According to derived from HSE06 and from an estimate of the branch point (r²SCAN), MgIn2GeN4 (space group I-42m) has a shifted branch-point energy relative to the conduction band minimum of 0.11 eV. At the derived from HSE06 and from an estimate of the branch point (r²SCAN+rVV10) level, Hg7CdInGa15O32 (space group R3m) shows a shifted branch-point energy relative to the conduction band minimum of 0.82 eV. At the derived from HSE06 and from an estimate of the branch point (r²SCAN) level, In2TeO6 (indium tellurate) (space group P321) shows a shifted branch-point energy relative to the conduction band minimum of 0.47 eV. According to derived from HSE06 and from an estimate of the branch point (r²SCAN), Cd3Zn13O2S14 (space group P-4m2) has a shifted branch-point energy relative to the conduction band minimum of 0.34 eV. According to derived from HSE06 and from an estimate of the branch point (r²SCAN+rVV10), Hg4Al2GeTe5Br8 (space group I-4) has a shifted branch-point energy relative to the conduction band minimum of -0.44 eV.